indium gallium oxide (amorphous, 3 In per 1 Ga), O atom (bonded to 3 In; 3.26 Å from the defect) at an O vacancy holding one H (charge +1; as H on metal; the missing O was bonded to 1 In and 2 Ga; nearest metals Ga at 2.1 Å, In at 2.3 Å, Ga at 2.7 Å, Ga at 3.3 Å and In at 3.5 Å)
functional: HSE06 on r2SCAN geometries
remark: such values missed their lab check; a learned potential made the glass
quadrupole coupling C_Q of ¹⁷O: 6.10 MHz

a-SiO₂ surface with OH coverage of 4.1 nm⁻², etch step (*O)Si(OH)3 + HCOOH(g) → *OH + Si(OCHO)(OH)3(g) (HCOOH breaking the last Si-O back bond; once the site has reacted with 2 H2O), Si center with Si-O distances of 1.61, 1.61, 1.63 and 1.65 Å before reaction, 1.63 Å bond cleaved, 1.45 nm² simulation cell
functional: RPBE//r2SCAN+rVV10
remark: r2SCAN+rVV10 missed its lab check on barriers; a higher saddle may lie on the way; one patch of a glass that a learned potential made; one site of one small amorphous model; the surface is metastable, as it has a lower form
activation barrier (from the adsorbed state): 2.33 eV
transition-state energy (relative to the separated reactants): 2.16 eV
reverse barrier (from the adsorbed products): 2.19 eV
overall barrier (largest rise from any state to a later one, desorption included): 2.33 eV

low-density amorphous structure of InGaZnO₄ at 5.24 grams per cubic centimetre, O atom (bonded to 3 In and 1 Zn; 3.42 Å from the defect) at an O vacancy holding one H (charge -1; as H on metal; the missing O was bonded to 1 In, 1 Ga and 1 Zn; nearest metals Ga at 1.7 Å, Zn at 1.9 Å, Zn at 2.9 Å, In at 3.2 Å and In at 3.6 Å)
functional: LAK on r2SCAN geometries
remark: such values missed their lab check; a learned potential made the glass; it may ionize in a larger cell; metals trap two of the electrons, and in HSE06 such forms are almost never as stable as charge +1
quadrupole coupling C_Q of ¹⁷O: 3.57 MHz

amorphous In-W oxide (In:W = 5:1)
functional: r2SCAN meta-GGA
remark: a learned potential made the glass; not checked against measurements
share of O atoms with coordination number 1: 0 %
share of O atoms with coordination number 2: 18 %
share of O atoms with coordination number 3: 47 %
share of O atoms with coordination number 4: 34 %

Re on Mo's site beside O on S's site in free-standing monolayer 2H-MoS2
functional: r2SCAN+rVV10
most stable charge with Fermi level in mid gap: 1 e

gaseous PtCl4, name: platinum tetrachloride
functional: PBE0-D3(BJ)//ωB97X-D3(BJ)
remark: the singlet is spin-contaminated, so the true gap is probably about twice this
electronic energy of the singlet relative to the triplet: 0.09 eV

isolated Ru adatom on Cu(100) whose top layer contains Zr at a fraction of 1/4
functional: r2SCAN+rVV10
remark: a lower site may have been missed; the adatom is metastable, as it's lower once it enters or rearranges the surface; probably depends on the cell's size; the added element's arrangement is assumed
energy change on exchange with a surface atom: -1.134 eV

GaN (gallium mononitride), antisite nitrogen on the gallium sublattice (N_Ga), M_tot = 1 μ_B at q = +1, M_tot = 0 μ_B at q = 0
functional: HSE06 hybrid DFT
remark: such values missed their lab check
emission width at 0 K (electron capture at charge +1): 0.38 eV
emission width at 0 K (hole capture at charge 0): 0.39 eV

a-Al₂O₃ with a surface OH coverage of 7.2 per nm², bis(tert-butylimido)bis(dimethylamido)molybdenum adsorbed on a full inhibitor layer of acetylacetone (enol) (bound by Hacac + OH* → C5H7O2* + H2O; 3.6 per nm²), simulation cell cross-section 1.11 nm²
functional: transition-state theory on r2SCAN+rVV10
remark: not checked against measurements; crowded by its periodic images; one patch of a glass that a learned potential made; the slab has a lower form; with estimated vibrations
log10 of the rate constant of molecular desorption in s⁻¹ (150 °C): 11.6

first transition state in the aqueous cleavage of the Si-O bond of Si(OSiH3)2(OH)-OSiH3 (a cluster model of SiO2) by acetic acid, 3 further explicit waters, etchant at 1 mol/L, associative path; at this point: Si-O forms and 2 H transfers
functional: ωB97M-V/SMD//B3LYP-D4
Si-O Wiberg bond order (bond to the leaving group): 0.71
intrinsic atomic orbital charge on the central Si: 1.88 e
intrinsic atomic orbital charge on the leaving O: -1.01 e
Si-O Wiberg bond order (forming bond): 0.26

two-atom system of uncharged I and Hf in free space, lowest-energy electronic solution found, head-on encounter, energy as ECM
functional: scalar-relativistic PBE0
remark: not checked against measurements
distance of closest approach (at 300 eV): 0.998 Å
distance of closest approach (at 1000 eV): 0.743 Å
distance of closest approach (at 3000 eV): 0.548 Å

W at the Σ5 (310)[001] symmetric tilt grain boundary in bcc Mo, one solute atom per 0.78 nm²
functional: GGA-PBEsol
remark: the same calculation in r2SCAN missed its lab check
segregation energy from a substitutional site in bulk Mo (negative if bound) (most stable site): 0.02 eV